{"formula": "ZnGa2O2", "sg": "P2_1/m", "xc": "r2SCAN+rVV10", "theoretical density [g/cm3]": 6.19, "energy above the convex hull of competing phases [meV/atom]": 86, "cohesive energy per atom [eV atom⁻¹]": 4.05, "density of states at the Fermi level [per eV per atom]": 0.11}
{"formula": "FrFe2Cl7", "sg": "Aea2", "xc": "r2SCAN+U", "total magnetic moment per atom [Bohr magnetons per atom]": 0.00}
{"formula": "YMn4Sn", "sg": "F-43m", "xc": "DFT-r2SCAN", "mean atomic volume [A^3/atom]": 18.3}
{"formula": "Sc2IrO5", "sg": "C2/c", "xc": "DFT-r2SCAN", "formation energy from the elements [eV atom⁻¹]": -2.64}
{"formula": "BaMgMoO5", "sg": "P2_12_12_1", "xc": "DFT-r2SCAN", "theoretical min. direct gap [eV]": 3.57}
{"formula": "Ti3MoN5", "sg": "P21/m", "xc": "DFT-r2SCAN", "formation energy from the elements [eV atom⁻¹]": -1.36}
{"formula": "CuZrO3", "sg": "Pnma", "xc": "DFT-r2SCAN", "G-modulus [GPa]": 48, "modulus of elasticity [GPa]": 132}
{"formula": "CoRhZrTe6", "sg": "Cm", "xc": "r2SCAN+rVV10", "theoretical density [g/cm3]": 7.19, "energy above the convex hull of competing phases [meV/atom]": 127, "cohesive energy per atom [eV atom⁻¹]": 3.98, "density of states at the Fermi level [per eV per atom]": 0.39}